We ran r2SCAN on r2SCAN+rVV10 geometries on a free-standing (101) film of 2 cation layers cut from tetragonal (P42/nmc) ZrO2 (indexed on a 3.6 × 3.6 × 5.2 Å cell, in-plane lattice relaxed, with areas as cut, bare) (remark: not checked against measurements) and found that its bulk energy of the parent phase with respect to monoclinic P21/c bulk is 79.8 meV per cation.
When a freestanding HfO$_{2}$ membrane with (111) faces and 5 cation layers, derived from the polar oIII polymorph (Pca2_1) (polar along c, each face carrying 4 NH in place of 4 O per 45 Å²) is calculated with one-shot HSE06 on r2SCAN+rVV10 orbitals and geometries (remark: not checked against measurements), the bulk energy of the parent phase with respect to monoclinic P21/c bulk is 71.9 meV per cation.
We ran LDA on r2SCAN+rVV10 geometries on a free-standing (001) slab of tetragonal (P42/nmc) Hf$_{0.5}$Zr$_{0.5}$O$_{2}$ with 4 cation layers (indices in the a, b, c = 3.6, 3.6, 5.2 Å setting, Hf/Zr alternating plane by plane, after adsorption of 2 H$_{2}$O per side per 26 Å² cell) (remark: not checked against measurements) and found that its bulk energy of the parent phase with respect to monoclinic P21/c bulk is 84.5 meV per cation.